First-principles data

With PBEsol, we obtain for cubic FeSc (Pm-3m) an E_form of 0.0 eV atom⁻¹.

With rev-vdW-DF2, we obtain for cubic SnTaTi2 (Fm-3m) (remark: doubtful: it includes the strain energy of another functional's geometry) an E_form of -0.1 eV atom⁻¹.

Calculations on rhombohedral Pb2SeSn2Te3 (R3m) with rev-vdW-DF2 yield an E_form of -0.4 eV atom⁻¹.

Calculations on tetragonal GaIr2LaTi (I-4m2) with MS-PBEl yield an E_form of -0.8 eV atom⁻¹.

Calculations on monoclinic Br4CdCl2IrRb (C2) with MACE-MPA-0+D3(BJ) (machine-learned potential) yield an E_form of -1.1 eV atom⁻¹.

Calculations on YSi2TaSe8 (I-4m2) with LDA (remark: doubtful: it includes the strain energy of another functional's geometry) yield an E_form of -0.6 eV atom⁻¹.

Calculations on orthorhombic AsGa2InN2 (Imm2) with MS-PBEl yield an E_form of 0.0 eV atom⁻¹.

Calculations on cubic IrNaO6Rb2 (Fm-3m) with PBEsol yield an E_form of -1.1 eV atom⁻¹.

Calculations on tetragonal BeN4Pb2Zn (I-4) with PBEsol yield an E_form of 0.2 eV atom⁻¹.

Calculations on Co4Al3Si (P4/mmm) with PET-OMat-S (machine-learned potential) yield an E_form of -0.6 eV atom⁻¹.

With r2SCAN, we obtain for tetragonal AgPd2V (P4/mmm) an E_form of -0.2 eV atom⁻¹.

Calculations on monoclinic BiMg4N6Nb (Cm) with r2SCAN (remark: doubtful: two programs disagree under PBEsol) yield an E_form of -0.7 eV atom⁻¹.